DyTbTe₂ (No. 166); r²SCAN, from the optical spectrum; plasma frequency of the conduction electrons: 5.90 eV
Cs₇B₁₂H₁₂ (No. 166), wavelength: 555, thickness: 200; r²SCAN, from the optical spectrum; plasma frequency of the conduction electrons: 1.34 eV
Al₁₅HfTb₄ (No. 166); r²SCAN, from the optical spectrum; plasma frequency of the conduction electrons: 3.98 eV
Al₄Cu (No. 129); r²SCAN, from the optical spectrum; plasma frequency of the conduction electrons: 6.51 eV